Calculated properties

compound & symmetry & system & method & remark & result & observed \\
\hline
t-ZrO2 & - & (100) slab, 7.2 Å thick film & PBE0@PBE & - & calculated minimum vertical band gap 6.114 eV & ZrO2 (tetragonal, P42/nmc): smallest direct gap = 5.87 eV (film, nanostructure, 5 nm layers in Al2O3 nanolaminate, Al2O3 absorption subtracted, optical transmission and reflection) \\
Janus PtSSe & - & freestanding sheet, 1 ML & PBE+D3(BJ) & doubtful & CBM depth below vacuum 4.79 eV & - \\
SnSSe & - & freestanding sheet & DFT (PBE) & - & electron effective mass m* 0.35 mₑ & - \\
Ge3Si & R3m & (11-20) slab, H-terminated 9.9 Å slab & MS2 & - & E_vac − E_VBM 4.67 eV & - \\
tetragonal Fe2As & P4/nmm & neutral Fe vacancy defect (Vac_Fe) (12-fold site), 24 atoms/cell & DFT (PBE) & - & average nearest-neighbor outward relaxation at the defect site -0.063 Å; maximum change in position of a host atom 0.224 Å & - \\
chalcopyrite ZnGeAs2 & I-42d & neutral Zn vacancy defect (Vac_Zn), 32-atom host supercell, chemical potentials taken from the elemental phases & AM05 & doubtful: it includes the strain energy of another functional's geometry & formation enthalpy 1.48 eV & - \\
scandium yttrium aluminum nitride ScYAlN3 & P3m1 & Zn-for-Y substitution (Zn_Y), 1 of 4 replaced & DFT-LDA & - & cell length a 3.113 Å; c-axis lattice parameter 7.655 Å; average distance from the impurity site to the 6 nearest atoms 2.316 Å; ΔV/V (per-atom volumes) -2.715 % & - \\
HgCdSSe & R3m & neutral Hg-on-S antisite defect (Hg_S), 28-atom host supercell, chemical potentials taken from the elemental phases & PET-OMAD-S (machine-learned potential) & - & formation enthalpy 2.58 eV & - \\
intermetallic Ir6Pt & R-3m & In-for-Ir substitution (In_Ir) (site 1 of 3), In doping level: 16.7% & DFT (PBE) & - & average DOS within approximately ±0.4 eV of the Fermi level 1.045 states/eV per atom & - \\
CrSiTe3 & - & neutral Si-on-Cr antisite defect (Si_Cr) in a sheet, 30 atoms/cell & HSE06 hybrid DFT & doubtful: the step to a band edge, which was taken from another method's bands, may not hold here & calculated highest occupied to lowest unoccupied eigenvalue gap 0.165 eV & - \\
alpha-CaF2 & - & (111) slab, 12.7 Å thick film & WC & - & CBM depth below vacuum 1.38 eV & - \\
GeSiO4 & P21/c & - & DFT (PBE) & - & ΔHf -2.01 eV/atom & - \\
SnSi3Ge4 & Amm2 & C-for-Ge substitution (C_Ge) (next to 2 Si and 2 Sn), 1 of 16 replaced & DFT-LDA & doubtful: it includes the strain energy of another functional's geometry & substitutional energy 1.01 eV & - \\
Fe3Mo & Fm-3m & - & SevenNet-0 (machine-learned potential) & - & average volume per atom 12.3 Å³ per atom & - \\
tungsten molybdenum nitride WMoN2 & P63/mmc & - & DFT (PBE) & - & cell length a 2.852 Å; c-axis lattice parameter 11.51 Å & - \\
MoMg2N2Cl & P-6m2 & - & DFT (PBEsol) & doubtful & average DOS within approximately ±0.4 eV of the Fermi level 0.441 states/eV per atom & - \\
tantalum niobium phosphide TaNbP2 & Pmm2 & - & DFT (PBE) & - & ΔHf -1.00 eV/atom & - \\
tungsten titanium oxide WTiO4 & I-4m2 & (100) slab, 3.9 Å thick film & PET-OMAD-S (machine-learned potential) & - & surface formation energy 0.87 J m⁻² & - \\
scandium indium aluminum oxide ScInAl2O6 & P-3m1 & neutral O vacancy defect (Vac_O) (site 1 of 3), 30 atoms/cell & DFT (PBEsol) & - & maximum change in position of a host atom 0.086 Å & - \\
FeNiB2 & Pmc21 & (010) surface, 11.7 Å film & DFT (PBE) & doubtful & average DOS within approximately ±0.2 eV of the Fermi level 0.645 states/eV per atom & - \\
HfZrNbGeO8 & P222 & - & DFT (PBE) & - & average volume per atom 10.8 Å³ per atom & - \\
intermetallic MnCoPd2 & Pmmm & - & DFT (PBE) & - & average volume per atom 14.1 Å³ per atom & - \\
gallium aluminum sulfide GaAlS3 & C2/m & (001) slab, 13.8 Å thick film & PET-OMat-S+D3(BJ) (machine-learned potential) & - & surface formation energy 0.87 J m⁻² & - \\
intermetallic ZrNiAl & P-62m & (10-10) slab, 11.9 Å thick film & r2SCAN meta-GGA & - & average DOS within approximately ±0.2 eV of the Fermi level 0.632 states/eV per atom & - \\